DFT results

orthorhombic Mn₃Zn₁₀ [#42] / r²SCAN / net magnetic moment 0.0 μB per atom
Sr3LuCrO6 [R-3c] / r²SCAN+U / net magnetic moment 0.0 μB per atom
monoclinic CuMnSnTe₃ [#11] / r²SCAN+rVV10 / net magnetic moment 0.7 μB per atom
monoclinic Na₂SrHgF₈ [#10] / r²SCAN / net magnetic moment 0.0 μB per atom
Ba2SrBiO6 [P21/c] / r²SCAN / net magnetic moment 0.1 μB per atom
tetragonal AlRhNpO₆ [#102] / r²SCAN+U / net magnetic moment 0.0 μB per atom
tetragonal ZrMn₂Ni₉ [#123] / r²SCAN / net magnetic moment 0.9 μB per atom
monoclinic Li₄US₄ [#12] / r²SCAN / net magnetic moment 0.0 μB per atom
monoclinic WNi₂Ir₂ [#12] / r²SCAN / net magnetic moment 0.1 μB per atom
hexagonal NbSeS [#186] / r²SCAN+rVV10 / net magnetic moment 0.0 μB per atom
monoclinic Mn₅Fe [#12] / r²SCAN / net magnetic moment 0.0 μB per atom
Cr2Pd9Bi [P4/mmm] / r²SCAN / net magnetic moment 0.0 μB per atom